Computed values

The C interstitial in diamond-cubic Ge in #227 (net spin 1 μB at charge +1 and 0 μB at charge 0) was studied in DFT-HSE06 (remark: the spin is unsure), where its (0/+1) charge transition level above the VBM equals 0.30 eV and its (0/+1) charge transition level below the CBM equals 0.49 eV.